Calculated properties

formula & space group & method & remark & ΔE$_{mix}$ vs. Fd$\bar{3}$m YAl$_{2}$ and Fd$\bar{3}$m LaAl$_{2}$ [meV/atom] \\
\hline
tetragonal La$_{3}$YAl$_{8}$ & P$\bar{4}$m2 & DFT-LDA & doubtful: it includes the strain energy of another functional's geometry & 12.10 \\